Calculated properties

Within r2SCAN, the (01-12) surface of La-Zn compound La<sub>2</sub>Zn<sub>17</sub> (R-3m) (top layer half a plane of Zn, then La) is found to have an outward displacement of the outermost Zn atoms relative to the slab centre of -0.17 Å.

The (10-14) surface of barium gallium nitride (Ba<sub>6</sub>Ga<sub>5</sub>N) (R-3c) (top layer Ba, then Ba and 2 Ga) was studied in r2SCAN, where its outward displacement of the outermost Ba atoms relative to the slab centre equals -0.10 Å.

Within r2SCAN, the (10-1) surface of BaC2 (C2/c) (ending in C over Ba) is found to have an outward displacement of the outermost C atoms relative to the slab centre of -0.19 Å.

Within r2SCAN, zinc silicate phase II (101) (top layer half a plane of Zn, then Zn and O) is found to have an outward displacement of the outermost Zn atoms relative to the slab centre of -1.13 Å.

Within r2SCAN, fluorite-type PtGa<sub>2</sub> (100) (Fm-3m) (top layer half a plane of Pt, then 2 Ga) is found to have an outward displacement of the outermost Pt atoms relative to the slab centre of -0.39 Å.

Within r2SCAN, the (011) surface of Ti(CO3)2 (P21/c) (ending in O (out of CO) over C (out of CO) and O) is found to have an outward displacement of the outermost O atoms relative to the slab centre of -0.22 Å.

Within r2SCAN, the (110) surface of barium titanium oxide (Ba<sub>3</sub>Ti<sub>2</sub>O<sub>7</sub>) (Fmm2) (top layer half a plane of O, then BaO, half a plane of O and Ti) is found to have an outward displacement of the outermost O atoms relative to the slab centre of -0.24 Å.

tetragonal perovskite barium titanate (100) (top layer half a plane of TiO<sub>2</sub>, then BaO) was studied in r2SCAN, where its outward displacement of the outermost Ti atoms relative to the slab centre equals -0.03 Å.

Within r2SCAN, the (100) surface of Co-Ru compound CoRu (Pmma) (top layer CoRu, then CoRu) is found to have an outward displacement of the outermost Co atoms relative to the slab centre of -0.05 Å and an outward displacement of the outermost Ru atoms relative to the slab centre of -0.04 Å.

The (10-11) surface of Ti-Bi compound TiBi (P6<sub>3</sub>/mmc) (top layer half a plane of Ti, then Bi) was studied in r2SCAN, where its outward displacement of the outermost Ti atoms relative to the slab centre equals -2.61 Å.

Within r2SCAN, the (100) surface of Nb6Co16Si7 (Fm-3m) (ending in half a plane of Si over Nb) is found to have an outward displacement of the outermost Si atoms relative to the slab centre of -0.20 Å.

Within r2SCAN, the (11-2) surface of La6N3SeS2 (C2/m) (ending in 3 La over N3SeS2) is found to have an outward displacement of the outermost La atoms relative to the slab centre of -0.12 Å.

Within r2SCAN, Sr<sub>2</sub>NbO<sub>3</sub>N (001) (Cmcm) (top layer half a plane of ON, then Sr<sub>2</sub>NbO<sub>2</sub>) is found to have an outward displacement of the outermost N atoms relative to the slab centre of -0.25 Å and an outward displacement of the outermost O atoms relative to the slab centre of -0.38 Å.

Within r²SCAN+rVV10, ScAsS<sub>3</sub> (103) (Pnma) (top layer S, then As, S, 2 S, S, ScS and ScAs) is found to have an outward displacement of the outermost S atoms relative to the slab centre of 0.14 Å.

Within r²SCAN+U+rVV10, K<sub>2</sub>Co(CO<sub>3</sub>)<sub>2</sub>·4H<sub>2</sub>O (100) (P2<sub>1</sub>/c) (top layer H, then O) is found to have an outward displacement of the outermost H atoms relative to the slab centre of -0.02 Å.

The (102) surface of bismuth copper selenide (BiCu<sub>3</sub>Se<sub>4</sub>) (I-42m) (top layer Se, then BiCu<sub>3</sub>Se<sub>2</sub>) was studied in r2SCAN, where its outward displacement of the outermost Se atoms relative to the slab centre equals -0.21 Å.

Within r²SCAN+rVV10, Sb<sub>4</sub>As<sub>2</sub>Se<sub>3</sub> (101) (C2/m) (top layer Sb<sub>4</sub>As<sub>2</sub>Se<sub>3</sub>, then Sb<sub>4</sub>As<sub>2</sub>Se<sub>3</sub>) is found to have an outward displacement of the outermost As atoms relative to the slab centre of -0.17 Å.

The (100) surface of lead telluride (PbTe<sub>2</sub>) (Pa-3) (top layer Te, then Pb) was studied in r²SCAN+rVV10, where its outward displacement of the outermost Te atoms relative to the slab centre equals -0.13 Å.

The (11-1) surface of Ca-Rh-Ag compound Ca<sub>4</sub>RhAg (C2/c) (top layer Ca, then Ca) was studied in r2SCAN, where its outward displacement of the outermost Ca atoms relative to the slab centre equals -0.12 Å.

Within r2SCAN, inverse Heusler Fe<sub>2</sub>CoSi (100) (top layer half a plane of FeSi, then FeCo) is found to have an outward displacement of the outermost Fe atoms relative to the slab centre of -0.04 Å and an outward displacement of the outermost Si atoms relative to the slab centre of -0.09 Å.

The (11-1) surface of Ba(SCN)2 (C2/c) (ending in S over C) was studied in r2SCAN, where its outward displacement of the outermost S atoms relative to the slab centre equals 0.11 Å.

Fe<sub>2</sub>O(SO<sub>4</sub>)<sub>2</sub> (10-1) (C2/m) (top layer O, then FeO<sub>2</sub>) was studied in r²SCAN+U, where its outward displacement of the outermost O atoms relative to the slab centre equals -0.35 Å.

The (210) surface of holmium palladium arsenide (HoPdAs) (Pnma) (top layer As, then Ho) was studied in r2SCAN, where its outward displacement of the outermost As atoms relative to the slab centre equals 0.05 Å.

Within r²SCAN+rVV10, Ba<sub>2</sub>Bi<sub>2</sub>O<sub>2</sub>S<sub>3</sub> (010) (C2/m) (top layer S (out of Ba<sub>2</sub>Bi<sub>2</sub>O<sub>2</sub>S<sub>3</sub>), then Ba<sub>2</sub>Bi<sub>2</sub>O<sub>2</sub>S<sub>2</sub> (out of Ba<sub>2</sub>Bi<sub>2</sub>O<sub>2</sub>S<sub>3</sub>) and Ba<sub>2</sub>Bi<sub>2</sub>O<sub>2</sub>S<sub>3</sub>) is found to have an outward displacement of the outermost S atoms relative to the slab centre of -0.47 Å.

tetragonal rubidium hexaiodotellurate (100) (P4/mnc) (top layer I, then I and Rb<sub>2</sub>TeI<sub>2</sub>) was studied in r²SCAN+rVV10, where its outward displacement of the outermost I atoms relative to the slab centre equals -0.03 Å.

Within r²SCAN+rVV10, the (110) surface of ThAs (Fm-3m) (ending in half a plane of ThAs over ThAs) is found to have an outward displacement of the outermost Th atoms relative to the slab centre of -0.31 Å and an outward displacement of the outermost As atoms relative to the slab centre of 0.04 Å.

The (120) surface of tantalum rhodium antimonide (Ta<sub>4</sub>Rh<sub>5</sub>Sb<sub>5</sub>) (I-4) (top layer Ta<sub>4</sub>Rh<sub>5</sub>Sb<sub>5</sub>, then Ta<sub>4</sub>Rh<sub>5</sub>Sb<sub>5</sub>) was studied in r2SCAN, where its outward displacement of the outermost Ta atoms relative to the slab centre equals -0.13 Å.

Within r2SCAN, the (010) surface of hafnium carbide (Hf<sub>6</sub>C<sub>5</sub>) (C2/m) (top layer half a plane of Hf<sub>2</sub>C, then Hf<sub>2</sub>C<sub>2</sub>) is found to have an outward displacement of the outermost Hf atoms relative to the slab centre of -0.20 Å and an outward displacement of the outermost C atoms relative to the slab centre of -0.17 Å.

Within r2SCAN, the (100) surface of strontium cobalt nitride (Sr<sub>5</sub>Co<sub>2</sub>N<sub>4</sub>) (P4/ncc) (top layer half a plane of Sr, then SrN) is found to have an outward displacement of the outermost Sr atoms relative to the slab centre of -0.29 Å.

The (21-34) surface of yttrium indium oxide (Y<sub>3</sub>InO<sub>6</sub>) (R-3) (top layer Y<sub>2</sub>O<sub>2</sub>, then O) was studied in r2SCAN, where its outward displacement of the outermost O atoms relative to the slab centre equals -0.07 Å.

Within r2SCAN, NiAs-type PtSn (10-11) (P6<sub>3</sub>/mmc) (top layer half a plane of Pt, then Sn) is found to have an outward displacement of the outermost Pt atoms relative to the slab centre of -0.45 Å.

Within r2SCAN, antifluorite magnesium germanide (110) (top layer Mg<sub>2</sub>Ge, then Mg<sub>2</sub>Ge) is found to have an outward displacement of the outermost Mg atoms relative to the slab centre of -0.10 Å and an outward displacement of the outermost Ge atoms relative to the slab centre of 0.04 Å.